First-principles data

With HSE06, we obtain for HfVO4 (space group C2/m, no. 12) a minimum first-shell distance around V of 1.661 Å and a longest V bond length in the first coordination shell of 1.661 Å.